Relaxed structures from a DFT study of K on Sn's site in Zn2SnO4 (P4122)

They can include metastable forms and reference structures, such as a clean host or a free molecule. Learned potentials proposed many of the starting structures, and made any amorphous part.

A periodic cell (KO160Sn39Zn80, charge +1, atomic moments summing to 1.7 μB), relaxed in r2SCAN:
280
Lattice="6.133 12.266 -8.6148 6.133 12.266 8.6148 12.266 -6.133 -8.6148" pbc="T T T"
Zn 16.996 6.112 -15.091
O 18.279 7.684 -15.097
O 16.804 3.192 -12.993
O 16.829 6.07 -12.967
O 16.809 9.343 -12.999
Sn 15.326 4.701 -12.916
O 13.82 6.08 -12.85
Zn 18.392 10.907 -12.915
O 13.861 9.342 -12.845
O 19.946 9.372 -12.793
Zn 16.846 7.694 -11.853
Zn 13.639 -0.024 -10.758
Sn 13.705 3.056 -10.766
O 12.331 4.57 -10.83
O 15.189 4.555 -10.85
Zn 13.635 6.13 -10.774
Sn 13.775 9.197 -10.785
O 12.354 10.677 -10.832
O 15.204 10.716 -10.838
O 18.462 10.721 -10.807
Zn 19.787 12.283 -10.774
O 12.325 1.566 -10.714
O 15.195 1.574 -10.681
O 15.195 7.685 -10.688
O 18.466 7.709 -10.724
O 12.262 7.797 -10.713
Sn 19.832 9.225 -10.727
O 18.465 13.842 -10.714
O 21.341 13.846 -10.691
Zn 10.8 9.701 -10.302
Zn 10.715 4.525 -9.707
Zn 16.835 4.574 -9.698
Zn 16.862 10.703 -9.681
K 10.144 12.4 -9.215
O 7.565 12.089 -8.77
O 13.709 -3.175 -8.664
O 13.834 0.068 -8.661
O 13.851 2.928 -8.699
O 13.834 6.188 -8.687
O 7.722 8.984 -8.706
O 13.856 9.064 -8.714
O 19.976 12.325 -8.674
O 19.989 15.19 -8.702
Zn 12.436 -4.714 -8.557
O 10.709 0.041 -8.57
Zn 12.274 1.364 -8.617
Sn 15.339 1.422 -8.615
O 10.711 6.133 -8.561
O 16.837 6.19 -8.562
Sn 9.184 7.466 -8.595
Zn 12.275 7.452 -8.594
Zn 18.404 7.504 -8.607
Sn 15.339 7.558 -8.608
O 16.826 12.315 -8.555
O 13.736 12.425 -8.641
Zn 18.415 13.633 -8.616
Sn 15.363 13.703 -8.636
Sn 21.477 13.702 -8.622
O 10.69 2.904 -8.539
O 10.677 8.955 -8.532
O 16.825 9.053 -8.537
Zn 12.413 14.007 -8.546
O 16.85 15.185 -8.543
Zn 13.776 -1.596 -7.579
Zn 13.845 10.73 -7.588
Zn 19.965 16.837 -7.553
Zn 7.69 4.53 -7.535
Zn 13.83 4.56 -7.544
Zn 7.638 10.595 -7.505
Zn 19.963 10.725 -7.516
O 9.308 12.934 -6.881
O 9.345 1.567 -6.554
O 15.466 13.844 -6.562
O 21.601 13.836 -6.551
O 9.325 -4.559 -6.545
Sn 10.798 -3.052 -6.47
Zn 10.897 -0.001 -6.47
O 12.214 1.563 -6.515
O 15.482 1.597 -6.54
Sn 10.839 3.056 -6.47
O 9.346 7.648 -6.536
O 6.075 7.691 -6.519
O 12.218 7.695 -6.515
O 15.472 7.708 -6.548
O 18.348 7.707 -6.508
Sn 10.821 9.161 -6.466
Sn 16.97 9.202 -6.464
O 12.167 10.7 -6.518
O 18.346 13.82 -6.522
O 12.193 13.906 -6.491
Sn 16.98 15.319 -6.473
Sn 10.838 15.474 -6.548
Zn 17.032 18.375 -6.495
O 9.318 -1.558 -6.368
O 12.19 -1.569 -6.373
O 9.344 4.542 -6.39
O 12.218 4.556 -6.411
O 15.476 4.567 -6.379
Zn 10.905 6.108 -6.449
Zn 17.036 6.147 -6.45
Sn 4.686 9.181 -6.448
O 9.294 10.544 -6.38
O 6.056 10.676 -6.366
O 15.455 10.686 -6.397
O 18.336 10.701 -6.406
Zn 17.032 12.26 -6.445
O 9.072 14.155 -6.385
O 15.485 16.808 -6.385
O 18.352 16.817 -6.42
O 21.598 16.816 -6.37
O 12.255 16.905 -6.385
Zn 11.178 12.314 -6.19
Zn 7.7 1.55 -5.404
Zn 13.832 1.556 -5.393
Zn 7.685 7.672 -5.387
Zn 13.839 7.681 -5.381
Zn 13.877 13.828 -5.357
Zn 19.961 13.808 -5.383
Zn 19.966 19.949 -5.397
Zn 7.389 13.847 -5.161
O 10.674 15.469 -4.451
O 10.702 -0.043 -4.357
O 4.583 3.229 -4.409
O 10.7 3.207 -4.4
O 16.848 3.219 -4.391
O 4.563 6.075 -4.37
O 10.716 6.069 -4.365
O 16.848 6.07 -4.356
O 10.716 9.339 -4.394
O 16.793 9.329 -4.404
O 16.822 12.19 -4.367
O 16.817 15.439 -4.403
O 10.709 18.343 -4.352
O 16.853 18.274 -4.404
Zn 6.162 -1.371 -4.349
Sn 9.208 -1.409 -4.304
O 7.726 3.196 -4.251
Sn 9.21 4.701 -4.324
Zn 12.281 4.741 -4.307
Sn 15.343 4.706 -4.305
Zn 6.127 4.767 -4.316
O 7.706 6.066 -4.258
O 13.839 6.071 -4.254
Sn 9.173 10.801 -4.326
Sn 15.319 10.825 -4.321
Zn 18.41 10.837 -4.269
Zn 6.101 10.851 -4.281
O 10.683 12.186 -4.301
O 13.778 12.173 -4.293
Sn 15.334 16.93 -4.318
Sn 9.198 16.976 -4.309
Zn 12.268 17.024 -4.304
Zn 18.419 16.968 -4.326
O 7.697 -0.046 -4.235
O 13.837 -0.049 -4.246
O 13.863 3.205 -4.224
O 7.705 9.314 -4.22
O 13.821 9.333 -4.225
O 19.969 9.364 -4.208
Zn 12.253 10.781 -4.218
O 7.681 12.181 -4.235
O 19.964 12.211 -4.248
O 13.838 15.459 -4.227
O 19.973 15.469 -4.226
O 13.861 18.337 -4.246
Zn 4.527 1.594 -3.288
Zn 16.842 19.848 -3.345
Zn 10.723 1.572 -3.239
Zn 4.567 7.668 -3.219
Zn 10.726 7.671 -3.221
Zn 16.873 7.698 -3.221
Zn 16.852 13.795 -3.228
Zn 10.689 13.869 -3.212
Zn 10.713 19.967 -3.241
O 2.856 1.494 -2.294
O 9.081 4.549 -2.26
O 9.062 10.68 -2.254
O 15.197 10.689 -2.25
Sn 7.58 3.07 -2.201
Sn 13.716 3.071 -2.154
O 2.974 4.562 -2.224
O 6.215 4.567 -2.223
O 12.343 4.57 -2.211
O 15.224 4.552 -2.234
Zn 7.517 6.133 -2.162
Zn 13.665 6.133 -2.154
Sn 7.565 9.191 -2.151
O 6.194 10.694 -2.2
O 12.336 10.684 -2.175
O 18.498 10.676 -2.218
Zn 13.643 12.257 -2.158
Sn 13.701 15.318 -2.152
O 9.075 16.824 -2.239
O 12.32 16.812 -2.224
O 15.196 16.806 -2.248
Zn 13.631 18.377 -2.172
Sn 13.714 21.448 -2.158
Zn 7.479 0.028 -2.144
O 6.161 1.577 -2.069
O 9.055 1.567 -2.081
Sn 1.532 3.025 -2.054
O 6.195 7.693 -2.1
O 9.072 7.713 -2.081
O 12.34 7.696 -2.1
O 15.205 7.704 -2.078
O 18.447 7.716 -2.088
Sn 13.725 9.188 -2.136
Zn 7.512 12.26 -2.139
O 12.321 13.824 -2.114
O 15.187 13.824 -2.085
O 9.053 13.856 -2.064
O 12.341 19.96 -2.114
O 15.266 19.99 -2.064
Zn 4.6 4.545 -1.057
Zn 10.716 4.572 -1.093
Zn 16.865 4.608 -1.055
Zn 10.697 10.709 -1.079
Zn 16.896 10.682 -1.099
Zn 10.712 16.841 -1.075
O 7.82 3.013 -0.111
O 7.712 6.215 -0.071
O 13.859 6.187 -0.061
O 13.848 9.042 -0.077
O 7.724 9.063 -0.088
O 7.703 12.325 -0.058
O 13.829 12.314 -0.062
O 7.711 15.198 -0.06
O 13.85 15.169 -0.091
O 13.811 18.4 -0.084
O 10.709 6.188 0.04
Zn 6.134 7.51 -0.005
Zn 12.291 7.496 -0.001
Sn 9.217 7.575 -0.014
Sn 15.371 7.559 -0.009
Zn 12.27 13.633 -0.003
Sn 9.2 13.701 0.012
Sn 15.342 13.67 -0.01
O 10.708 18.459 0.046
Zn 12.265 19.767 -0.001
O 4.718 2.939 0.096
O 4.581 6.192 0.069
O 16.882 6.213 0.067
O 4.559 9.062 0.075
O 10.701 9.058 0.076
O 16.789 9.083 0.094
O 10.697 12.323 0.05
O 10.692 15.191 0.077
O 10.702 21.334 0.086
Zn 7.726 4.641 1.079
Zn 7.688 10.703 1.063
Zn 13.825 10.694 1.06
O 6.086 7.724 2.097
O 9.35 7.7 2.064
O 12.208 7.684 2.103
Sn 4.703 9.219 2.137
Sn 10.844 9.187 2.141
Zn 10.893 12.266 2.145
O 9.343 13.842 2.08
O 12.21 13.829 2.092
Sn 10.836 15.336 2.147
O 3.185 4.612 2.233
Zn 4.757 6.19 2.177
O 6.08 10.709 2.195
O 9.345 10.666 2.216
O 12.21 10.69 2.199
O 9.345 16.826 2.237
O 12.213 16.832 2.195
Zn 10.88 18.388 2.153
Zn 7.7 7.681 3.217
Zn 7.694 13.864 3.271
O 10.69 9.313 4.228
O 10.715 12.177 4.24
Sn 9.192 10.828 4.266
Zn 6.129 10.862 4.293
O 7.677 12.17 4.321
Sn 9.191 16.962 4.32
O 7.708 9.323 4.387
O 9.148 10.579 6.34
O 6.262 10.738 6.44
Zn 7.506 12.357 6.383

A periodic cell (KO160Sn39Zn80, charge -2, atomic moments summing to 0.8 μB), relaxed in r2SCAN with forces of up to 0.13 eV/Å left:
280
Lattice="6.133 12.266 -8.6148 6.133 12.266 8.6148 12.266 -6.133 -8.6148" pbc="T T T"
Zn 17.049 6.139 -15.082
O 18.357 7.698 -15.093
O 16.802 3.197 -12.988
O 16.826 6.075 -12.966
O 16.822 9.344 -12.999
Sn 15.329 4.704 -12.923
O 13.826 6.074 -12.867
O 13.858 9.326 -12.851
Zn 18.406 10.893 -12.914
O 19.964 9.363 -12.813
Zn 16.851 7.7 -11.854
O 15.185 4.562 -10.851
O 12.337 10.673 -10.871
O 15.198 10.68 -10.855
Zn 13.639 -0.019 -10.76
Sn 13.697 3.062 -10.771
O 12.325 4.565 -10.823
Zn 13.641 6.13 -10.767
Sn 13.711 9.188 -10.784
Sn 19.83 9.212 -10.756
O 18.456 10.712 -10.806
Zn 19.784 12.274 -10.768
O 12.322 1.569 -10.716
O 15.191 1.588 -10.688
O 12.327 7.694 -10.72
O 15.2 7.704 -10.684
O 18.456 7.707 -10.704
O 18.466 13.842 -10.717
O 21.336 13.86 -10.685
Zn 10.709 4.564 -9.696
Zn 16.83 4.583 -9.693
Zn 10.74 10.654 -9.707
Zn 16.833 10.72 -9.694
O 7.333 12.048 -8.784
O 13.584 -3.093 -8.735
O 13.827 0.083 -8.665
O 13.839 2.939 -8.703
O 13.83 6.199 -8.668
O 7.715 9.012 -8.695
O 13.838 9.069 -8.708
O 13.861 12.336 -8.69
O 19.975 12.339 -8.668
O 19.983 15.202 -8.698
Zn 12.323 -4.711 -8.617
O 10.705 0.055 -8.56
Zn 12.267 1.376 -8.615
Sn 15.328 1.439 -8.62
O 10.709 6.167 -8.556
O 16.828 6.2 -8.56
Sn 9.206 7.533 -8.614
Zn 12.264 7.511 -8.612
Zn 18.398 7.517 -8.608
Sn 15.328 7.576 -8.613
O 16.844 12.337 -8.569
Zn 18.406 13.646 -8.614
Zn 12.208 13.675 -8.609
Sn 15.34 13.711 -8.631
Sn 21.475 13.713 -8.621
O 10.69 2.923 -8.53
O 10.694 9.011 -8.529
O 16.815 9.067 -8.536
O 16.843 15.2 -8.536
O 11.066 12.043 -8.437
Zn 13.811 -1.578 -7.56
Zn 7.689 4.559 -7.545
Zn 13.819 4.575 -7.545
Zn 7.656 10.652 -7.519
Zn 13.786 10.744 -7.545
Zn 19.96 10.722 -7.531
Zn 19.959 16.847 -7.54
O 15.492 13.846 -6.55
O 21.604 13.847 -6.552
O 9.344 -4.557 -6.528
Sn 10.85 -3.07 -6.459
Zn 10.892 0 -6.459
O 9.34 1.576 -6.546
O 12.207 1.572 -6.51
O 15.464 1.587 -6.549
Sn 10.832 3.068 -6.462
Zn 10.891 6.136 -6.454
Zn 17.029 6.142 -6.461
O 6.073 7.699 -6.512
O 9.339 7.694 -6.544
O 12.203 7.697 -6.51
O 15.464 7.715 -6.548
O 18.339 7.714 -6.514
Sn 10.825 9.204 -6.46
Sn 16.959 9.211 -6.469
Zn 17.014 12.276 -6.466
O 12.263 13.835 -6.479
O 18.348 13.843 -6.518
Sn 10.833 15.31 -6.465
Sn 16.97 15.34 -6.467
Zn 17.015 18.395 -6.462
O 9.34 -1.576 -6.372
O 12.199 -1.549 -6.378
O 9.337 4.55 -6.38
O 12.206 4.567 -6.407
O 15.461 4.556 -6.385
Sn 4.69 9.195 -6.444
O 6.061 10.681 -6.354
O 9.306 10.66 -6.372
O 15.456 10.694 -6.38
O 18.325 10.717 -6.431
Zn 10.885 12.31 -6.418
O 15.466 16.819 -6.378
O 18.342 16.839 -6.409
O 21.595 16.816 -6.372
O 12.225 10.67 -6.342
O 12.216 16.852 -6.345
O 9.487 13.814 -6.198
Zn 7.69 1.553 -5.386
Zn 13.829 1.551 -5.387
Zn 7.696 7.689 -5.387
Zn 13.82 7.697 -5.387
Zn 7.749 13.833 -5.378
Zn 13.845 13.819 -5.379
Zn 19.962 13.828 -5.389
Zn 19.964 19.951 -5.395
O 10.701 -0.056 -4.353
O 4.569 3.225 -4.411
O 10.694 3.207 -4.394
O 16.814 3.209 -4.404
O 4.566 6.081 -4.373
O 10.697 6.065 -4.358
O 16.819 6.075 -4.381
O 10.666 9.316 -4.39
O 16.8 9.335 -4.409
O 16.831 12.211 -4.374
O 16.831 15.473 -4.394
O 16.832 18.336 -4.361
O 10.689 18.369 -4.356
Zn 6.143 -1.381 -4.326
Sn 9.202 -1.432 -4.307
O 7.705 -0.062 -4.26
Sn 9.195 4.693 -4.309
Sn 15.326 4.703 -4.315
Zn 6.126 4.758 -4.311
Zn 12.264 4.755 -4.306
O 7.701 6.072 -4.262
O 13.826 6.076 -4.257
O 19.933 9.407 -4.272
Sn 9.196 10.828 -4.3
Sn 15.336 10.83 -4.303
Zn 6.123 10.891 -4.286
Zn 12.277 10.87 -4.288
Zn 18.41 10.895 -4.319
O 10.729 12.151 -4.273
O 19.977 12.236 -4.256
O 10.732 15.538 -4.336
Sn 9.205 16.973 -4.307
Zn 12.252 17.029 -4.293
Sn 15.332 16.961 -4.307
Zn 18.396 17.021 -4.308
O 13.836 -0.046 -4.24
O 7.716 3.201 -4.234
O 13.843 3.207 -4.224
O 7.705 9.326 -4.212
O 13.845 9.331 -4.211
O 7.688 12.192 -4.223
O 13.846 12.205 -4.233
O 13.87 15.461 -4.209
O 19.97 15.478 -4.225
O 13.838 18.338 -4.243
Zn 10.699 13.844 -3.269
Zn 4.517 1.558 -3.236
Zn 10.712 1.563 -3.232
Zn 4.569 7.676 -3.222
Zn 10.704 7.686 -3.232
Zn 16.83 7.693 -3.242
Zn 16.846 13.822 -3.239
Zn 10.719 19.972 -3.235
Zn 16.843 19.96 -3.24
O 2.781 1.55 -2.409
O 18.447 10.72 -2.264
Sn 7.55 3.057 -2.158
Sn 13.707 3.075 -2.152
O 2.941 4.57 -2.236
O 6.2 4.577 -2.234
O 9.061 4.553 -2.246
O 12.329 4.572 -2.207
O 15.202 4.563 -2.241
Zn 7.507 6.125 -2.152
Zn 13.648 6.138 -2.152
O 6.187 10.695 -2.192
O 9.05 10.674 -2.221
O 12.333 10.691 -2.186
O 15.205 10.679 -2.229
Zn 7.509 12.27 -2.15
Zn 13.642 12.264 -2.154
Sn 13.702 15.332 -2.152
O 9.054 16.839 -2.223
O 12.341 16.842 -2.184
O 15.202 16.818 -2.233
Zn 13.649 18.406 -2.156
Zn 7.487 -0.005 -2.143
O 6.177 1.557 -2.134
O 9.064 1.582 -2.088
O 6.189 7.695 -2.096
O 9.056 7.699 -2.066
O 12.32 7.699 -2.102
O 15.18 7.702 -2.065
O 18.405 7.704 -2.132
Sn 7.562 9.192 -2.149
Sn 13.705 9.197 -2.144
Sn 19.835 9.181 -2.142
O 12.324 13.835 -2.099
O 15.201 13.842 -2.068
O 9.058 13.855 -2.064
O 12.332 19.969 -2.099
O 15.203 19.965 -2.068
Sn 13.711 21.472 -2.15
Zn 10.699 4.575 -1.087
Zn 16.88 4.608 -1.072
Zn 10.701 10.711 -1.084
Zn 16.887 10.688 -1.078
Zn 10.704 16.849 -1.086
Zn 4.59 4.547 -1.044
O 7.765 2.945 -0.101
O 13.822 6.195 -0.05
O 7.707 9.053 -0.079
O 13.828 9.052 -0.076
O 7.698 12.329 -0.052
O 13.833 12.322 -0.054
O 7.711 15.201 -0.074
O 13.851 15.181 -0.084
O 13.834 18.437 -0.054
K 3.061 1.257 0.003
O 7.696 6.184 -0.047
Zn 6.133 7.505 0.005
Zn 12.261 7.51 -0.004
Sn 9.194 7.557 0.001
Sn 15.33 7.568 0.016
Zn 12.264 13.642 -0.005
Sn 9.198 13.706 0.003
Sn 15.34 13.69 -0.001
O 10.706 18.468 0.049
Zn 12.276 19.774 0
O 4.817 3.034 0.129
O 4.566 6.216 0.052
O 10.697 6.188 0.051
O 16.809 6.197 0.077
O 4.547 9.071 0.077
O 10.682 9.055 0.078
O 16.768 9.076 0.101
O 10.695 12.326 0.054
O 10.688 15.199 0.08
O 10.697 21.341 0.093
Zn 7.643 4.553 1.087
Zn 7.688 10.706 1.074
Zn 13.836 10.7 1.074
Zn 4.748 6.112 2.147
O 6.068 7.701 2.102
O 9.337 7.7 2.067
O 12.204 7.693 2.099
Sn 4.69 9.198 2.143
Sn 10.832 9.194 2.146
O 12.208 13.835 2.091
O 9.339 13.852 2.07
Sn 10.833 15.339 2.149
O 3.194 4.567 2.243
O 6.062 10.693 2.186
O 9.341 10.672 2.22
O 12.211 10.692 2.192
Zn 10.889 12.265 2.151
O 9.345 16.837 2.227
O 12.212 16.835 2.195
Zn 10.888 18.397 2.152
Zn 7.689 7.679 3.228
Zn 7.695 13.846 3.275
O 10.691 9.326 4.209
O 10.711 12.187 4.224
Sn 9.2 10.826 4.297
Zn 6.124 10.867 4.29
O 7.668 12.152 4.278
Sn 9.194 16.971 4.313
O 7.73 9.314 4.392
O 6.177 10.673 6.345
O 9.093 10.665 6.372
Zn 7.52 12.313 6.419

A periodic cell (KO160Sn39Zn80, atomic moments summing to 0.9 μB), relaxed in r2SCAN:
280
Lattice="6.133 12.266 -8.6148 6.133 12.266 8.6148 12.266 -6.133 -8.6148" pbc="T T T"
Zn 17.015 6.117 -15.097
O 18.286 7.695 -15.078
O 16.806 3.195 -12.996
O 16.831 6.074 -12.964
O 16.807 9.35 -12.998
Sn 15.331 4.705 -12.921
O 13.824 6.083 -12.855
Zn 18.393 10.907 -12.912
O 13.858 9.345 -12.846
O 19.941 9.387 -12.786
Zn 16.852 7.699 -11.858
O 15.189 4.56 -10.853
Zn 13.639 -0.023 -10.762
Sn 13.704 3.061 -10.772
O 12.33 4.573 -10.834
Zn 13.634 6.134 -10.778
Sn 13.766 9.197 -10.787
O 12.347 10.676 -10.83
O 15.196 10.719 -10.838
O 18.459 10.728 -10.799
Zn 19.789 12.287 -10.772
O 12.325 1.571 -10.72
O 15.196 1.584 -10.688
O 15.197 7.693 -10.689
O 18.463 7.714 -10.715
O 12.269 7.786 -10.717
Sn 19.829 9.229 -10.728
O 18.465 13.847 -10.712
O 21.339 13.851 -10.69
Zn 10.778 9.743 -10.27
Zn 10.713 4.529 -9.71
Zn 16.833 4.578 -9.699
Zn 16.855 10.705 -9.683
K 10.117 12.476 -9.2
O 7.644 12.125 -8.758
O 13.694 -3.125 -8.679
O 13.829 0.084 -8.667
O 13.849 2.937 -8.705
O 13.832 6.192 -8.69
O 7.717 8.98 -8.709
O 13.855 9.068 -8.715
O 19.978 12.333 -8.671
O 19.988 15.195 -8.701
O 10.711 0.047 -8.573
Zn 12.271 1.371 -8.622
Sn 15.339 1.43 -8.622
O 10.707 6.135 -8.569
O 16.835 6.194 -8.563
Sn 9.177 7.471 -8.599
Zn 12.27 7.453 -8.6
Zn 18.405 7.506 -8.604
Sn 15.338 7.562 -8.61
O 16.825 12.318 -8.558
O 13.739 12.425 -8.643
Zn 18.416 13.638 -8.616
Sn 15.364 13.705 -8.639
Sn 21.48 13.71 -8.622
Zn 12.554 -4.757 -8.498
O 10.688 2.907 -8.541
O 10.683 8.948 -8.528
O 16.822 9.057 -8.537
Zn 12.414 14.007 -8.54
O 16.85 15.188 -8.544
Zn 13.782 -1.577 -7.574
Zn 13.834 10.733 -7.583
Zn 19.976 16.845 -7.554
Zn 7.69 4.533 -7.54
Zn 13.828 4.564 -7.546
Zn 7.655 10.665 -7.535
Zn 19.965 10.73 -7.517
O 9.268 12.879 -6.815
O 9.344 1.568 -6.556
O 15.47 7.713 -6.55
O 15.462 13.849 -6.565
O 21.606 13.846 -6.552
Sn 10.794 15.446 -6.557
O 9.331 -4.556 -6.544
Sn 10.808 -3.048 -6.475
Zn 10.897 0.001 -6.47
O 12.213 1.567 -6.516
O 15.477 1.6 -6.548
Sn 10.838 3.057 -6.471
Zn 10.898 6.106 -6.457
Zn 17.037 6.147 -6.45
O 9.354 7.625 -6.538
O 6.078 7.692 -6.519
O 12.223 7.689 -6.516
O 18.349 7.71 -6.51
Sn 10.824 9.15 -6.457
Sn 4.699 9.19 -6.453
Sn 16.969 9.204 -6.464
O 12.159 10.704 -6.508
Zn 17.028 12.264 -6.45
O 18.344 13.825 -6.524
O 12.174 13.889 -6.495
Sn 16.978 15.325 -6.475
Zn 17.032 18.38 -6.493
O 9.32 -1.552 -6.367
O 12.19 -1.556 -6.369
O 9.341 4.538 -6.39
O 12.214 4.558 -6.414
O 15.471 4.568 -6.384
O 9.283 10.486 -6.365
O 6.067 10.68 -6.363
O 15.451 10.688 -6.399
O 18.331 10.707 -6.416
O 9.086 14.177 -6.36
O 15.482 16.811 -6.388
O 18.353 16.822 -6.423
O 21.603 16.819 -6.372
O 12.231 16.879 -6.391
Zn 11.113 12.306 -6.212
Zn 7.698 1.55 -5.405
Zn 13.833 1.558 -5.394
Zn 7.693 7.679 -5.393
Zn 13.841 7.681 -5.378
Zn 13.855 13.823 -5.372
Zn 19.965 13.815 -5.389
Zn 19.971 19.952 -5.4
Zn 7.457 13.851 -5.19
O 10.701 -0.039 -4.354
O 4.588 3.239 -4.415
O 10.698 3.209 -4.4
O 16.83 3.211 -4.403
O 4.563 6.08 -4.373
O 10.715 6.068 -4.364
O 16.834 6.08 -4.369
O 10.722 9.331 -4.383
O 16.792 9.33 -4.407
O 16.821 12.195 -4.376
O 16.819 15.445 -4.405
O 10.674 15.48 -4.442
O 10.707 18.346 -4.351
O 16.849 18.282 -4.4
Zn 6.158 -1.373 -4.349
Sn 9.207 -1.408 -4.305
O 7.727 3.196 -4.253
Sn 9.207 4.704 -4.324
Zn 12.28 4.744 -4.307
Sn 15.342 4.705 -4.308
Zn 6.125 4.771 -4.318
O 7.705 6.068 -4.261
O 13.836 6.07 -4.256
Sn 9.172 10.8 -4.33
Sn 15.32 10.827 -4.32
Zn 18.412 10.846 -4.281
Zn 6.106 10.86 -4.287
O 10.69 12.177 -4.291
O 13.783 12.176 -4.293
O 19.965 12.221 -4.257
Sn 15.332 16.932 -4.321
Sn 9.198 16.982 -4.304
Zn 12.26 17.014 -4.314
Zn 18.419 16.98 -4.328
O 13.853 18.329 -4.256
O 7.695 -0.046 -4.235
O 13.836 -0.04 -4.241
O 13.855 3.208 -4.225
O 7.703 9.308 -4.213
O 13.822 9.335 -4.226
O 19.962 9.379 -4.225
Zn 12.253 10.788 -4.226
O 7.682 12.183 -4.222
O 13.841 15.454 -4.232
O 19.973 15.476 -4.231
Zn 4.526 1.599 -3.291
Zn 16.829 19.861 -3.333
Zn 10.723 1.574 -3.238
Zn 4.571 7.675 -3.224
Zn 10.728 7.671 -3.217
Zn 16.89 7.694 -3.214
Zn 16.852 13.799 -3.234
Zn 10.687 13.868 -3.221
Zn 10.714 19.971 -3.242
O 2.86 1.525 -2.325
O 9.08 4.55 -2.26
O 9.063 10.676 -2.253
O 15.198 10.692 -2.251
O 15.195 16.804 -2.252
Sn 7.578 3.072 -2.202
Sn 13.717 3.077 -2.154
O 2.966 4.58 -2.232
O 6.214 4.571 -2.227
O 12.342 4.573 -2.209
O 15.22 4.557 -2.236
Zn 7.517 6.134 -2.161
Zn 13.675 6.134 -2.152
O 6.193 10.695 -2.198
O 12.338 10.682 -2.175
O 18.492 10.686 -2.236
Zn 13.642 12.255 -2.161
Sn 13.698 15.316 -2.159
O 9.07 16.833 -2.231
O 12.319 16.809 -2.226
Zn 13.63 18.377 -2.178
Sn 13.695 21.452 -2.16
Zn 7.47 0.029 -2.144
O 6.166 1.58 -2.076
O 9.056 1.571 -2.083
Sn 1.523 3.024 -2.062
O 6.195 7.693 -2.098
O 9.071 7.707 -2.078
O 12.344 7.693 -2.1
O 15.209 7.706 -2.082
O 18.452 7.714 -2.086
Sn 7.566 9.192 -2.149
Sn 13.728 9.188 -2.136
Zn 7.51 12.264 -2.142
O 12.32 13.822 -2.116
O 15.189 13.826 -2.087
O 9.054 13.863 -2.063
O 12.338 19.944 -2.118
O 15.255 19.988 -2.068
Zn 4.589 4.543 -1.065
Zn 10.716 4.575 -1.094
Zn 16.889 4.617 -1.065
Zn 10.698 10.709 -1.083
Zn 16.906 10.679 -1.098
Zn 10.711 16.848 -1.079
O 7.821 3.014 -0.112
O 7.713 6.208 -0.065
O 13.87 6.195 -0.059
O 13.849 9.038 -0.077
O 7.723 9.06 -0.086
O 7.703 12.326 -0.059
O 13.829 12.314 -0.063
O 7.712 15.202 -0.059
O 13.85 15.169 -0.095
O 13.811 18.395 -0.088
O 10.713 6.19 0.041
Zn 6.134 7.506 -0.004
Zn 12.298 7.498 0.001
Sn 9.217 7.572 -0.011
Sn 15.395 7.564 -0.014
O 10.697 12.326 0.048
Zn 12.27 13.634 -0.006
Sn 9.2 13.703 0.011
Sn 15.34 13.671 -0.013
O 10.707 18.463 0.046
Zn 12.268 19.772 -0.004
O 4.729 2.947 0.082
O 4.576 6.195 0.059
O 16.892 6.212 0.072
O 4.558 9.066 0.073
O 10.7 9.058 0.075
O 16.771 9.108 0.102
O 10.693 15.194 0.075
O 10.703 21.337 0.084
Zn 7.705 4.63 1.09
Zn 7.687 10.703 1.066
Zn 13.831 10.69 1.058
O 6.081 7.717 2.095
O 9.351 7.699 2.064
O 12.209 7.686 2.104
Sn 4.702 9.217 2.138
Sn 10.843 9.191 2.142
Zn 10.894 12.268 2.146
O 9.345 13.847 2.078
O 12.21 13.834 2.089
Sn 10.836 15.342 2.144
O 3.182 4.636 2.237
Zn 4.753 6.175 2.169
O 6.076 10.707 2.192
O 9.346 10.669 2.213
O 12.212 10.691 2.193
O 9.347 16.834 2.232
O 12.214 16.835 2.192
Zn 10.885 18.396 2.152
Zn 7.698 7.682 3.217
Zn 7.696 13.857 3.287
O 10.692 9.319 4.225
O 10.717 12.179 4.235
Sn 9.184 10.835 4.268
Zn 6.127 10.88 4.304
O 7.677 12.171 4.322
Sn 9.189 16.967 4.317
O 7.721 9.314 4.381
O 9.138 10.581 6.337
O 6.219 10.696 6.381
Zn 7.512 12.339 6.46
